IrO2 (P42/mnm), Co migration by the vacancy mechanism, on Ir's site, paired with a vacancy of Ir by HSE06 on r2SCAN geometries (remark: a hybrid on so coarse a k-mesh is unreliable in a metal) → local magnetic moment on Co in the most stable configuration 3.13 μB